formula & system & theory & remark & result \\
\hline
bare α-Al2O3(0001) & Si atom (in C6H16NSi; bonded to 2 H and N, and to O of the surface) of reacted SiH3(NiPr2) (split into C6H16NSi (on Al and O) and H (on Al)), coverage 0.73 per nm² & r2SCAN on r2SCAN+rVV10 geometries & other products may be lower & Bader atomic charge q(Si) in the electronic ground state 2.83 e; net Bader charge of the core-ionized silicon atom, core-hole charge included 2.31 e; adsorbate Bader electron gain in the core-hole state (overstates charge transfer) 0.33 \\
a-Si3N4 with 4.3 NH2/nm² and 4.3 NH/nm² & surface Si atom (bonded to 4 N, and to F of the adsorbate; 1.8 Å below the adsorbate-free surface's top heavy atom) beside reacted XeF2 (split into Xe (with no bond to the surface) and 2 × F (on Si)), surface coverage 0.86 nm⁻² & r2SCAN on r2SCAN+rVV10 geometries & one small patch, and a learned potential made the glass; the surface is metastable, as it has a lower form; other products may be lower & Bader atomic charge q(Si) in the electronic ground state 3.11 e; net Bader charge of the core-ionized silicon atom, core-hole charge included 3.01 e \\